At the r2SCAN level, trigonal CaGeSeO₆ (space group No. 163) shows a mean phonon frequency ⟨ω⟩ for Ca atoms of 208 1/cm, a mean phonon frequency ⟨ω⟩ for Ge atoms of 288 1/cm, a mean phonon frequency ⟨ω⟩ for Se atoms of 337 1/cm and a mean phonon frequency ⟨ω⟩ for O atoms of 502 1/cm.
Experimentally, CaF2 (fluorite, Fm-3m) has a smallest direct gap of 11.7 eV (single crystal, Γ15-Γ1 interband transition, above exciton peak, reflection spectra). According to r2SCAN, cotunnite-type CaF₂ has a computed smallest direct gap of 8.73 eV.